the gas-phase dissociative electron attachment e⁻ + GeH2F2 → GeHF2⁻ + H | PBE0-D3(BJ)//ωB97X-D3(BJ) (remark: not checked against measurements) | thermodynamic threshold energy at 0 K: 0.85 eV
gas-phase dissociative electron attachment e⁻ + SnCl4(SMe2) → SnCl3(SMe2) + Cl⁻ | PBE0-D3(BJ)//ωB97X-D3(BJ) (remark: not checked against measurements) | thermodynamic threshold energy at 0 K: -0.20 eV
the gas-phase dissociative electron attachment e⁻ + GaH3(NCMe) → GaH2(NCMe) + H⁻, NCMe: acetonitrile | r2SCAN-D4//ωB97X-D3(BJ) (remark: not checked against measurements) | thermodynamic threshold energy at 0 K: 2.67 eV
the gas-phase dissociative ionization e⁻ + Al(C5Me5)Me → Al(C5Me5) + CH3⁺ + 2 e⁻ | r2SCAN-D4//ωB97X-D3(BJ) (remark: not checked against measurements) | thermodynamic threshold energy at 0 K: 11.33 eV
dissociative ionization of gas-phase SO(OH)2 by electron impact to give SO2(OH)⁺ + H + 2e⁻, parent molecule: sulfurous acid | B2GP-PLYP-D3(BJ)//ωB97X-D3(BJ) (remark: not checked against measurements) | thermodynamic threshold energy at 0 K: 13.15 eV
gas-phase dissociative electron attachment e⁻ + Rh(CO)(CNMe) → Rh(CO)⁻ + CNMe, CNMe: methyl isocyanide | r2SCAN-D4//ωB97X-D3(BJ) (remark: not checked against measurements) | thermodynamic threshold energy at 0 K: 0.57 eV
gas-phase dissociative ionization e⁻ + GaH3(thf) → GaH2(thf) + H⁺ + 2 e⁻, thf: tetrahydrofuran | ωB97M-V//ωB97X-D3(BJ) (remark: not checked against measurements) | thermodynamic threshold energy at 0 K: 16.98 eV
gas-phase dissociative electron attachment e⁻ + AlCl(NHtBu) → AlCl + NHtBu⁻ | ωB97M-V//ωB97X-D3(BJ) (remark: not checked against measurements) | thermodynamic threshold energy at 0 K: 1.30 eV
dissociative ionization of gas-phase TiHF2 by electron impact to give TiHF⁺ + F + 2e⁻ | CCSD(T)//ωB97X-D3(BJ) (remark: not checked against measurements) | thermodynamic threshold energy at 0 K: 14.16 eV
gas-phase dissociative ionization e⁻ + Zn(OH)(Me-amd) → Zn(Me-amd)⁺ + OH + 2 e⁻, Me-amd: N,N'-dimethylacetamidinato | PBE0-D3(BJ)//ωB97X-D3(BJ) (remark: not checked against measurements) | thermodynamic threshold energy at 0 K: 10.67 eV
gas-phase dissociative ionization e⁻ + Ta(NtBu)(NH2)2 → Ta(NtBu)(NH2) + NH2⁺ + 2 e⁻ | r2SCAN-D4//ωB97X-D3(BJ) (remark: not checked against measurements) | thermodynamic threshold energy at 0 K: 15.63 eV
gas-phase dissociative electron attachment e⁻ + GeMe2(tBu) → GeMe2 + tBu⁻ | B2GP-PLYP-D3(BJ)//ωB97X-D3(BJ) (remark: not checked against measurements; a structure keeps a stray imaginary mode) | thermodynamic threshold energy at 0 K: 1.91 eV
gas-phase dissociative electron attachment e⁻ + nacnac → CH3NCCHC(CH3)NCH3 + CH3⁻, parent molecule: the neutral radical of the N,N'-dimethyl-2,4-pentanediiminato ligand | B2GP-PLYP-D3(BJ)//ωB97X-D3(BJ) (remark: not checked against measurements; spin-contaminated) | thermodynamic threshold energy at 0 K: 1.50 eV
gas-phase dissociative electron attachment e⁻ + InMe2Et → InMe2 + C2H5⁻ | ωB97M-V//ωB97X-D3(BJ) (remark: not checked against measurements) | thermodynamic threshold energy at 0 K: 2.73 eV
dissociative ionization of gas-phase CrO2Br2 by electron impact to give CrOBr2⁺ + O + 2e⁻ | ωB97M-V//ωB97X-D3(BJ) (remark: not checked against measurements; unsure, as CCSD(T) disagrees; the double hybrid and the other functionals disagree; spin-contaminated) | thermodynamic threshold energy at 0 K: 13.77 eV
TaF3⁻ + Cl dissociation channel of electron attachment to an isolated TaF3Cl molecule | ωB97M-V//ωB97X-D3(BJ) (remark: not checked against measurements) | thermodynamic threshold energy at 0 K: 3.38 eV
gas-phase dissociative ionization e⁻ + WO2(NEtMe)2 → WO2(NEtMe) + NEtMe⁺ (rearranged) + 2 e⁻ | PBE0-D3(BJ)//ωB97X-D3(BJ) (remark: not checked against measurements) | thermodynamic threshold energy at 0 K: 9.06 eV
the gas-phase dissociative electron attachment e⁻ + PO2F → POF + O⁻ | ωB97M-V//ωB97X-D3(BJ) (remark: not checked against measurements) | thermodynamic threshold energy at 0 K: 3.11 eV
gas-phase dissociative electron attachment e⁻ + HfCp(OH)3 → HfCp(OH)2⁻ + OH | r2SCAN-D4//ωB97X-D3(BJ) (remark: not checked against measurements) | thermodynamic threshold energy at 0 K: 5.18 eV
gas-phase dissociative ionization e⁻ + SiCpMe3 → SiCpMe2⁺ + CH3 + 2 e⁻ | ωB97M-V//ωB97X-D3(BJ) (remark: not checked against measurements) | thermodynamic threshold energy at 0 K: 9.38 eV
gas-phase dissociative ionization e⁻ + WF6(NMe3) → WF6 + NMe3⁺ + 2 e⁻ | PBE0-D3(BJ)//ωB97X-D3(BJ) (remark: not checked against measurements) | thermodynamic threshold energy at 0 K: 7.96 eV
ion-pair production in the gas phase (e + HfCl2 → HfCl⁺ + Cl⁻ + e) | PBE0-D3(BJ)//ωB97X-D3(BJ) (remark: not checked against measurements) | thermodynamic threshold energy at 0 K: 8.65 eV
dissociative electron attachment to gas-phase ClO2F yielding F⁻ and ClO2 | r2SCAN-D4//ωB97X-D3(BJ) (remark: not checked against measurements) | thermodynamic threshold energy at 0 K: -1.06 eV
gas-phase dissociative electron attachment e⁻ + GaH3(OMe2) → GaH3⁻ + Me2O | ωB97M-V//ωB97X-D3(BJ) (remark: not checked against measurements) | thermodynamic threshold energy at 0 K: 0.38 eV